Simulation summary

According to HSE06, rock-salt PbSe ((110) in-plane biaxial strain of +1.2%) has a calculated band-gap energy of 0.74 eV. As measured, unstrained PbSe (cubic, Fm-3m) has a band gap of 0.27 eV (300 K).

According to HSE06, AgIn3As2Se2 (P-4m2) has a calculated band-gap energy of 0.53 eV.